Relaxed structures from a DFT study of Cu on Ga's site at the threading screw (c-type) dislocation in GaN (P63mc)

They can include metastable forms and reference structures, such as a clean host or a free molecule. Learned potentials proposed many of the starting structures, and made any amorphous part.

The defect in the dipole's cell (CuGa335N336, charge -1, net moment 1 μB), relaxed in r2SCAN:
672
Lattice="17.5781 -19.2567 2.5678 20.6375 19.2567 -2.5087 0 0 10.3674" pbc="T T T"
N 15.38 13.301 -1.418
N 16.967 10.533 -1.35
N 23.315 10.558 -1.297
N 24.896 13.325 -1.288
N 20.14 10.55 -1.246
N 18.545 13.313 -1.205
N 21.721 13.322 -1.166
N 20.112 16.085 -0.965
N 23.29 16.091 -0.996
Ga 13.751 8.7 -0.926
Ga 26.53 8.715 -0.868
Ga 15.346 11.458 -0.818
Ga 15.345 5.95 -0.66
Ga 24.937 5.974 -0.651
Ga 16.942 8.704 -0.689
Ga 23.335 8.721 -0.656
Ga 24.927 11.471 -0.725
Ga 20.138 8.716 -0.596
Ga 18.535 11.462 -0.629
Ga 21.732 11.468 -0.598
Ga 16.929 14.219 -0.6
Ga 18.544 5.963 -0.506
Ga 21.739 5.974 -0.5
Ga 20.123 14.215 -0.474
Ga 23.319 14.22 -0.512
N 4.249 3.238 -0.254
Ga 16.955 3.213 -0.324
Ga 20.149 3.224 -0.269
Ga 23.341 3.238 -0.328
Ga 18.504 16.966 -0.271
Ga 21.696 16.965 -0.236
Ga 12.196 0.461 0.022
Ga 15.384 0.467 -0.004
Ga 18.569 0.471 0.01
Ga 21.74 0.482 0.022
Ga 24.885 0.512 0.003
N 32.906 3.287 -0.021
N 7.494 3.228 0.057
N 9.26 0.387 0.235
Ga 2.631 2.286 0.226
Ga 17.008 -2.284 0.328
Ga 23.385 -2.264 0.383
Ga 5.825 2.284 0.351
Ga 34.447 2.263 0.37
Ga 13.824 -2.283 0.486
N 9.051 5.947 0.498
N 31.219 5.979 0.51
Ga 26.564 -2.238 0.601
N 10.619 8.701 0.688
Ga 24.98 -5.019 0.776
N 8.946 -3.147 0.781
Cu 31.277 2.771 0.817
N 10.737 3.212 0.806
N 29.457 3.25 0.831
N 29.653 8.738 0.761
N 7.429 -5.928 0.928
Ga 12.242 -5.024 0.915
Ga 10.632 -2.245 0.942
Ga 9.048 2.383 0.871
Ga 7.392 5.03 0.87
Ga 32.893 5.044 0.852
N 12.221 5.942 0.968
N 28.035 5.995 0.964
N 13.792 8.695 1.03
Ga 26.568 -7.785 1.071
N 31.372 -3.159 1.095
Ga 8.986 7.778 1.144
N 26.477 8.741 1.087
N 15.391 11.44 1.136
Ga 10.649 -7.774 1.153
Ga 28.152 -4.999 1.167
N 24.897 11.499 1.23
N 5.812 -3.166 1.317
N 15.371 5.919 1.297
N 24.899 5.957 1.304
N 16.964 8.686 1.265
N 23.313 8.721 1.298
N 18.554 11.463 1.324
Ga 29.74 -7.787 1.428
Ga 9.062 -4.987 1.37
N 13.799 3.136 1.438
N 26.467 3.177 1.376
Ga 10.582 5.023 1.387
Ga 29.674 5.07 1.388
N 18.551 5.932 1.449
N 20.139 8.705 1.357
N 21.726 11.479 1.355
N 16.977 14.226 1.353
N 23.308 14.252 1.442
Ga 7.478 -7.775 1.511
N 34.512 -3.163 1.482
Ga 29.741 -2.18 1.496
N 21.729 5.947 1.454
Ga 12.164 7.787 1.529
N 20.139 14.236 1.479
Ga 31.326 -5.023 1.645
N 16.971 3.165 1.634
N 23.325 3.183 1.63
Ga 28.105 7.818 1.575
Ga 13.756 10.538 1.631
N 7.16 -0.374 1.664
N 28.224 0.366 1.706
N 20.151 3.179 1.687
Ga 26.519 10.57 1.73
N 18.552 16.997 1.682
N 21.714 17.002 1.718
Ga 5.874 -5.034 1.789
N 1.015 -0.409 1.843
N 4.16 -0.392 1.803
N 32.845 -0.339 1.806
Ga 15.347 7.783 1.833
Ga 15.367 13.262 1.813
Ga 7.393 -2.255 1.891
N 36.05 -0.402 1.893
Ga 28.097 2.294 1.906
Ga 13.751 5.027 1.866
Ga 26.524 5.053 1.852
Ga 24.929 7.81 1.867
Ga 16.949 10.529 1.88
Ga 23.332 10.559 1.932
Ga 24.925 13.319 1.94
N 29.529 -0.257 2.031
N 12.249 0.289 1.978
N 15.412 0.395 1.952
N 18.587 0.418 1.966
N 21.772 0.425 1.98
N 24.971 0.416 1.967
Ga 18.544 7.791 1.996
Ga 21.738 7.804 2.008
Ga 20.139 10.547 1.984
Ga 18.539 13.29 2.022
Ga 32.887 -2.261 2.094
Ga 12.229 2.219 2.054
Ga 16.95 5.042 2.098
Ga 23.337 5.058 2.101
Ga 21.73 13.302 2.063
N 18.615 -16.024 2.245
Ga 4.244 -2.281 2.185
N 2.616 2.35 2.183
Ga 20.145 5.051 2.169
Ga 23.318 16.057 2.231
N 15.412 -16.032 2.3
N 17.016 -2.336 2.282
N 20.208 -2.326 2.265
N 23.41 -2.324 2.342
Ga 8.802 0.342 2.308
Ga 15.38 2.288 2.319
Ga 24.935 2.315 2.305
N 5.803 2.378 2.3
N 34.419 2.362 2.338
Ga 20.122 16.044 2.262
N 13.836 -2.36 2.438
Ga 18.564 2.3 2.402
Ga 21.751 2.308 2.406
N 17.005 -13.287 2.502
N 20.213 -13.286 2.508
N 18.614 -5.069 2.487
N 21.811 -5.064 2.533
Ga 31.292 0.657 2.464
N 18.61 -10.548 2.607
N 17.014 -7.808 2.633
N 20.213 -7.807 2.616
N 15.419 -5.078 2.589
N 26.643 -2.346 2.581
Ga 2.592 0.46 2.582
Ga 5.712 0.472 2.583
Ga 34.449 0.456 2.648
N 13.81 -13.255 2.658
N 23.425 -13.292 2.688
N 15.411 -10.539 2.689
N 21.815 -10.548 2.682
N 25.008 -5.055 2.731
Ga 17.006 -0.452 2.704
Ga 20.184 -0.445 2.708
Ga 23.374 -0.433 2.736
Ga 26.579 -0.433 2.749
Ga 37.638 0.453 2.65
Ga 17.015 -16.977 2.792
N 13.813 -7.812 2.803
N 23.413 -7.804 2.751
Ga 13.845 -0.459 2.756
N 8.963 2.269 2.827
N 31.127 2.536 2.758
N 7.421 5.057 2.823
N 32.849 5.112 2.818
N 25.015 -10.554 2.911
N 12.2 -10.53 2.924
N 12.232 -5.089 2.867
N 10.678 -2.421 2.902
N 26.602 -7.803 3.026
Ga 18.617 -3.2 2.981
Ga 21.805 -3.19 3.015
Ga 4.197 3.209 2.972
Ga 15.414 -14.231 3.12
Ga 18.605 -14.224 3.056
Ga 21.791 -14.223 3.144
N 10.608 -7.767 3.111
N 28.203 -5.064 3.124
Ga 15.444 -3.209 3.071
Ga 10.714 -0.535 3.108
N 9.031 7.764 3.102
Ga 17.016 -11.472 3.238
Ga 20.201 -11.468 3.238
Ga 17.029 -5.958 3.207
Ga 20.21 -5.952 3.182
Ga 25.004 -3.169 3.182
Ga 32.855 3.234 3.237
Ga 15.433 -8.714 3.348
Ga 18.614 -8.713 3.258
Ga 21.797 -8.709 3.32
Ga 23.392 -5.944 3.306
N 9.009 -4.99 3.331
Ga 7.374 3.177 3.269
N 10.627 4.969 3.349
N 29.611 5.085 3.341
Ga 13.835 -11.455 3.397
Ga 23.384 -11.47 3.399
N 29.786 -7.801 3.386
Ga 13.853 -5.972 3.39
Ga 12.301 -3.239 3.369
N 29.93 -2.46 3.445
Ga 24.976 -8.713 3.531
N 7.432 -7.752 3.468
N 12.205 7.75 3.487
N 28.06 7.811 3.534
Ga 12.239 -8.702 3.582
Ga 26.561 -5.951 3.591
N 31.416 -5.085 3.595
N 13.792 10.524 3.587
Ga 10.65 -11.463 3.704
Ga 10.654 -5.933 3.735
N 5.844 -4.98 3.747
Ga 28.201 -3.225 3.679
Ga 8.978 5.923 3.722
Ga 31.286 5.959 3.735
N 26.485 10.57 3.686
N 7.428 -2.172 3.85
N 27.937 2.255 3.847
N 13.796 4.984 3.824
N 26.463 5.046 3.812
N 15.378 7.761 3.789
N 24.896 7.804 3.822
N 16.968 10.53 3.834
N 15.383 13.294 3.765
Ga 9.062 -8.692 3.918
Ga 28.152 -8.713 3.857
Ga 29.599 3.246 3.929
N 18.554 7.777 3.949
Ga 10.573 8.698 3.915
N 20.141 10.548 3.937
N 23.314 10.561 3.887
N 24.895 13.329 3.896
Ga 29.752 -5.963 4.008
Ga 9.077 -3.166 3.985
N 32.993 -2.256 4.039
N 12.242 2.177 3.999
Ga 10.564 3.137 3.999
N 21.726 7.793 3.962
Ga 29.702 8.724 3.987
N 18.551 13.305 3.976
N 21.723 13.321 4.017
N 4.254 -2.234 4.141
Ga 29.765 -0.65 4.074
N 16.967 5.011 4.053
N 20.14 5.026 4.123
N 23.305 5.038 4.055
Ga 7.476 -5.93 4.155
Ga 12.154 5.931 4.195
Ga 28.102 5.989 4.213
N 20.119 16.08 4.218
N 23.292 16.092 4.188
Ga 31.396 -3.292 4.346
N 15.383 2.247 4.273
N 24.868 2.282 4.259
Ga 13.751 8.699 4.258
Ga 26.519 8.734 4.319
N 18.558 2.265 4.356
N 21.725 2.274 4.36
Ga 15.347 11.453 4.366
Ga 5.893 -3.177 4.542
N 2.644 0.5 4.535
N 5.848 0.533 4.515
N 31.334 0.476 4.519
Ga 15.345 5.949 4.523
Ga 24.923 5.985 4.532
Ga 16.942 8.702 4.495
Ga 23.33 8.726 4.528
Ga 24.924 11.477 4.46
N 34.509 0.495 4.598
N 37.675 0.493 4.604
Ga 26.499 3.251 4.615
Ga 20.137 8.715 4.588
Ga 18.537 11.457 4.554
Ga 21.731 11.469 4.586
Ga 16.937 14.205 4.583
N 16.999 -16.915 4.75
Ga 34.52 -3.221 4.704
N 13.776 -0.507 4.712
N 16.976 -0.49 4.659
N 20.157 -0.483 4.662
N 23.312 -0.481 4.689
N 26.398 -0.493 4.707
Ga 13.742 3.2 4.661
Ga 18.542 5.963 4.678
Ga 21.734 5.976 4.683
Ga 20.125 14.212 4.71
Ga 23.319 14.221 4.672
N 18.599 -3.226 4.936
Ga 7.503 -0.405 4.903
Ga 28.011 0.505 4.921
N 4.248 3.238 4.929
Ga 16.953 3.213 4.86
Ga 20.143 3.224 4.915
Ga 23.322 3.241 4.86
Ga 18.512 16.955 4.915
Ga 21.699 16.964 4.947
N 18.603 -14.175 5.01
N 15.393 -3.23 5.028
N 21.802 -3.224 4.972
Ga 4.253 -0.45 5.036
Ga 32.885 -0.48 4.991
N 15.403 -14.175 5.077
N 21.8 -14.169 5.097
N 20.211 -5.965 5.137
N 25.01 -3.224 5.142
Ga 1.051 -0.461 5.07
Ga 36.078 -0.471 5.119
N 10.463 -0.405 5.089
N 17.007 -11.441 5.192
N 20.208 -11.44 5.191
N 18.61 -8.703 5.211
N 17.006 -5.964 5.162
Ga 12.196 0.462 5.206
Ga 15.384 0.467 5.179
Ga 18.568 0.47 5.194
Ga 21.739 0.481 5.206
Ga 24.884 0.508 5.186
N 7.494 3.227 5.24
N 32.823 3.225 5.193
N 15.407 -8.699 5.302
N 21.814 -8.707 5.275
N 13.796 -5.959 5.347
N 23.416 -5.968 5.263
N 12.166 -3.204 5.333
N 23.41 -11.452 5.353
N 13.807 -11.429 5.352
N 9.261 0.388 5.419
Ga 2.629 2.286 5.41
Ga 15.401 -16.059 5.521
Ga 18.593 -16.053 5.472
N 12.199 -8.695 5.538
N 25.013 -8.723 5.487
N 26.614 -5.968 5.55
Ga 17.008 -2.283 5.511
Ga 20.196 -2.279 5.492
Ga 5.825 2.284 5.534
Ga 34.463 2.261 5.549
N 28.235 -3.191 5.633
Ga 23.383 -2.266 5.567
Ga 17.008 -13.304 5.729
Ga 20.191 -13.299 5.736
N 10.606 -11.448 5.663
N 10.59 -5.931 5.695
Ga 18.612 -5.034 5.717
Ga 13.825 -2.282 5.67
N 9.051 5.946 5.682
N 31.229 5.963 5.694
Ga 18.607 -10.546 5.836
N 28.198 -8.732 5.815
Ga 20.204 -7.788 5.846
Ga 15.426 -5.037 5.82
Ga 21.798 -5.03 5.761
Ga 26.561 -2.244 5.786
Ga 31.269 2.227 5.818
Ga 13.835 -13.291 5.888
Ga 23.374 -13.305 5.914
Ga 15.426 -10.543 5.92
Ga 21.792 -10.545 5.91
N 9.019 -8.693 5.875
Ga 17.02 -7.789 5.865
N 29.588 3.2 5.871
N 10.618 8.697 5.871
N 29.659 8.729 5.943
Ga 13.833 -7.789 6.034
Ga 23.39 -7.789 5.979
N 29.793 -5.959 5.965
Ga 24.979 -5.021 5.958
N 8.946 -3.145 5.965
N 10.737 3.211 5.99
Ga 32.875 5.016 6.05
Ga 24.977 -10.557 6.138
N 7.429 -5.923 6.112
Ga 12.243 -5.022 6.099
Ga 10.633 -2.244 6.126
Ga 9.048 2.383 6.055
Ga 7.392 5.029 6.053
Ga 12.239 -10.54 6.152
N 12.221 5.941 6.152
N 28.079 5.955 6.169
N 13.793 8.692 6.214
Ga 10.65 -7.768 6.338
Ga 26.566 -7.789 6.253
Ga 28.147 -5.012 6.348
N 31.39 -3.175 6.273
Ga 8.985 7.775 6.327
N 26.491 8.726 6.275
N 15.393 11.431 6.32
N 16.966 8.682 6.449
N 24.902 11.493 6.416
N 5.812 -3.164 6.501
N 15.372 5.917 6.481
N 24.911 5.948 6.488
N 20.142 8.701 6.542
N 23.319 8.716 6.483
N 18.559 11.454 6.508
N 21.729 11.476 6.54
N 16.987 14.204 6.536
Ga 29.741 -7.789 6.613
Ga 9.062 -4.984 6.554
N 13.8 3.135 6.622
N 26.514 3.161 6.572
Ga 10.582 5.022 6.571
Ga 29.726 4.991 6.563
N 18.554 5.93 6.633
N 21.734 5.944 6.638
N 23.311 14.25 6.627
Ga 7.477 -7.769 6.695
N 34.533 -3.185 6.656
Ga 29.719 -2.235 6.657
Ga 12.163 7.785 6.713
N 20.142 14.233 6.664
Ga 31.33 -5.031 6.836
N 7.161 -0.373 6.848
N 16.972 3.164 6.818
N 23.337 3.18 6.817
Ga 28.121 7.794 6.762
Ga 13.757 10.535 6.815
N 32.903 -0.397 6.949
N 28.229 0.358 6.885
N 20.155 3.177 6.871
Ga 26.525 10.561 6.914
N 18.551 16.99 6.868
N 21.715 17 6.902
Ga 5.874 -5.031 6.973
N 1.023 -0.411 7.026
N 4.163 -0.392 6.986
Ga 13.752 5.026 7.05
Ga 26.54 5.044 7.038
Ga 15.347 7.781 7.017
Ga 15.37 13.254 6.996
Ga 7.394 -2.254 7.075
N 36.071 -0.415 7.077
N 15.412 0.394 7.135
N 24.975 0.409 7.148
Ga 28.174 2.297 7.081
Ga 24.936 7.803 7.052
Ga 16.952 10.525 7.064
Ga 23.335 10.555 7.117
Ga 24.928 13.315 7.123
N 29.511 -0.318 7.184
N 12.249 0.288 7.162
N 18.588 0.418 7.15
N 21.773 0.424 7.163
Ga 12.229 2.218 7.239
Ga 18.546 7.789 7.18
Ga 21.742 7.801 7.193
Ga 20.142 10.542 7.168
Ga 18.546 13.28 7.207
Ga 21.733 13.3 7.247
Ga 32.914 -2.298 7.276
Ga 16.951 5.041 7.282
Ga 23.345 5.055 7.286
N 18.612 -16.023 7.428
Ga 4.245 -2.28 7.369
N 20.206 -2.326 7.449
N 2.621 2.35 7.366
Ga 20.149 5.049 7.354
Ga 20.124 16.042 7.446
Ga 23.319 16.056 7.415
N 15.404 -16.023 7.477
N 17.015 -2.336 7.466
N 23.407 -2.325 7.526
Ga 8.804 0.343 7.492
Ga 15.381 2.288 7.503
Ga 24.953 2.308 7.486
N 34.461 2.339 7.504
N 5.805 2.378 7.484
N 13.836 -2.361 7.622
Ga 18.566 2.3 7.586
Ga 21.758 2.307 7.591
N 17.003 -13.288 7.685
N 20.212 -13.286 7.691
N 18.612 -5.07 7.671
N 21.808 -5.065 7.716
N 13.795 -13.285 7.845
N 18.608 -10.549 7.79
N 17.011 -7.811 7.818
N 20.211 -7.808 7.8
N 15.418 -5.079 7.773
N 26.636 -2.353 7.764
Ga 34.47 0.435 7.829
Ga 2.596 0.46 7.766
Ga 5.713 0.472 7.766
Ga 31.376 0.464 7.812
Ga 37.648 0.451 7.834
N 31.279 2.359 7.813
N 23.423 -13.294 7.871
N 15.405 -10.549 7.874
N 21.814 -10.549 7.865
N 23.41 -7.806 7.934
N 25.003 -5.059 7.914
Ga 13.845 -0.459 7.94
Ga 17.006 -0.453 7.888
Ga 20.185 -0.445 7.892
Ga 23.376 -0.434 7.92
Ga 26.585 -0.437 7.938
Ga 17.012 -16.975 7.974
N 13.812 -7.815 7.987
N 8.964 2.269 8.011
N 7.422 5.058 8.007
N 32.851 5.078 7.996
N 25.013 -10.559 8.094
N 12.199 -10.537 8.109
N 12.232 -5.09 8.051
N 10.678 -2.422 8.086
Ga 18.604 -14.224 8.24
N 26.595 -7.817 8.209
Ga 18.616 -3.201 8.165
Ga 21.802 -3.191 8.199
Ga 4.2 3.21 8.156
Ga 15.416 -14.23 8.31
Ga 21.79 -14.223 8.327
N 10.61 -7.771 8.295
N 28.181 -5.102 8.305
Ga 15.443 -3.21 8.255
Ga 10.714 -0.536 8.293
N 9.031 7.764 8.286
Ga 17.015 -11.474 8.423
Ga 20.2 -11.469 8.422
Ga 18.613 -8.714 8.442
Ga 17.027 -5.961 8.391
Ga 20.208 -5.953 8.366
Ga 24.997 -3.173 8.365
Ga 32.886 3.18 8.416
Ga 15.43 -8.72 8.532
Ga 21.795 -8.71 8.504
Ga 23.388 -5.946 8.49
N 9.01 -4.992 8.515
Ga 7.375 3.177 8.453
N 10.627 4.97 8.533
N 29.659 4.954 8.533
Ga 13.828 -11.471 8.581
Ga 23.381 -11.472 8.582
N 29.784 -7.81 8.569
Ga 13.853 -5.975 8.574
Ga 12.301 -3.241 8.553
N 29.888 -2.587 8.57
Ga 24.97 -8.72 8.715
N 7.435 -7.756 8.652
N 12.205 7.75 8.671
N 28.078 7.775 8.716
Ga 12.239 -8.708 8.766
Ga 26.546 -5.97 8.778
N 31.418 -5.106 8.784
N 13.792 10.526 8.772
Ga 10.652 -11.477 8.89
Ga 10.655 -5.936 8.919
N 5.845 -4.982 8.931
Ga 28.165 -3.272 8.863
Ga 8.979 5.924 8.906
Ga 31.291 5.925 8.916
N 26.491 10.556 8.869
Ga 28.149 -8.718 9.041
N 7.428 -2.173 9.034
N 28.039 2.239 9.047
N 13.797 4.985 9.008
N 26.475 5.024 8.99
N 15.378 7.762 8.973
N 24.902 7.793 9.005
Ga 9.064 -8.7 9.102
N 18.555 7.778 9.133
N 21.729 7.792 9.146
Ga 10.573 8.699 9.098
Ga 29.748 -5.972 9.19
Ga 9.077 -3.167 9.169
N 33.009 -2.317 9.216
Ga 29.689 -0.802 9.213
N 12.242 2.176 9.183
Ga 10.565 3.137 9.183
Ga 29.778 3.093 9.202
N 16.969 5.011 9.237
N 23.313 5.036 9.239
Ga 29.705 8.71 9.171
Ga 7.477 -5.933 9.338
N 4.254 -2.234 9.325
N 20.143 5.026 9.307
N 24.894 2.279 9.435
Ga 12.155 5.932 9.378
Ga 28.133 5.934 9.377
Ga 31.387 -3.3 9.52
N 15.384 2.247 9.457
N 18.561 2.265 9.54
N 21.735 2.275 9.544
N 31.255 0.138 9.65
Ga 5.893 -3.178 9.725
N 2.642 0.499 9.719
N 5.847 0.533 9.699
N 16.977 -0.49 9.842
N 20.158 -0.482 9.846
N 34.481 0.479 9.785
N 37.668 0.489 9.789
Ga 13.743 3.2 9.844
Ga 26.548 3.231 9.786
N 17.011 -16.918 9.931
Ga 34.526 -3.245 9.889
N 13.776 -0.508 9.896
N 23.312 -0.48 9.872
N 26.392 -0.489 9.897
N 18.599 -3.226 10.12
Ga 7.502 -0.406 10.086
Ga 28.041 0.466 10.107
N 18.605 -14.175 10.194
N 15.393 -3.231 10.212
N 21.803 -3.224 10.156
Ga 4.252 -0.451 10.22
Ga 32.867 -0.516 10.194
N 15.407 -14.181 10.265
N 21.801 -14.169 10.281
N 17.006 -5.965 10.346
N 20.211 -5.965 10.321
N 25.012 -3.223 10.326
Ga 1.047 -0.462 10.254
Ga 36.066 -0.473 10.3
N 10.463 -0.406 10.273
N 17.007 -11.442 10.376
N 20.208 -11.439 10.375
N 18.61 -8.703 10.395
N 23.417 -5.967 10.447
N 23.41 -11.452 10.537
N 13.806 -11.439 10.533
N 15.405 -8.702 10.485
N 21.814 -8.707 10.458
N 13.796 -5.962 10.531
N 12.166 -3.206 10.517
Ga 15.415 -16.067 10.711
Ga 18.599 -16.053 10.656
N 12.198 -8.703 10.723
N 25.014 -8.722 10.672
N 26.616 -5.964 10.738
Ga 20.196 -2.278 10.676
N 10.607 -11.473 10.847
N 28.243 -3.176 10.829
Ga 17.009 -13.305 10.915
Ga 20.192 -13.298 10.92
N 10.59 -5.936 10.879
Ga 18.612 -5.034 10.901
Ga 21.799 -5.029 10.945
Ga 18.606 -10.546 11.021
N 28.198 -8.731 10.999
Ga 17.019 -7.791 11.048
Ga 20.204 -7.788 11.03
Ga 15.426 -5.038 11.003
Ga 13.829 -13.305 11.07
Ga 23.375 -13.304 11.098
Ga 15.423 -10.547 11.103
Ga 21.792 -10.545 11.094
N 9.02 -8.704 11.058
N 29.791 -5.957 11.148
Ga 13.832 -7.793 11.217
Ga 23.39 -7.788 11.163
Ga 12.237 -10.551 11.335
Ga 24.978 -10.556 11.323
